- TaTiIr10 in Pmmm, 1 + 1 superlattice: vdW-DF (remark: doubtful: it includes the strain energy of another functional's geometry) E_form -0.41 eV per atom
- Mg2ScN in R-3m: PET-MAD-S 1.6 (machine-learned potential) E_form -0.40 eV per atom
- Fr2ZnCdAs2 in P-6m2, 1 + 1 superlattice: GGA-PBEsol E_form -0.32 eV per atom
- tetragonal MnTiW in #107: SCAN E_form -0.09 eV per atom
- monoclinic CuGaTi4Zn6 in #13, 2 + 2 superlattice: PET-OMat-S (machine-learned potential) E_form -0.22 eV per atom
- Cr3Si-type Nb3Sb: r²SCAN E_form -0.37 eV per atom
- B19 AuTi in #51: AM05 E_form -0.42 eV per atom
- tetragonal Co4GaGe2Li in #129, 2 + 2 superlattice: GGA-PBEsol E_form -0.28 eV per atom
- tetragonal AsErPPd in #129: MACE-MPA-0 (machine-learned potential) E_form -0.96 eV per atom
- Ga4Se3STe2 in Cm: HSE E_form -0.64 eV per atom
- trigonal ordered Ta0.5Nb0.5Te2 in #156, 4 + 4 superlattice: rVV10 E_form -0.31 eV per atom
- trigonal ordered Na0.5Li0.5BC in #164, 3 + 3 superlattice: GGA-PBEsol E_form -0.21 eV per atom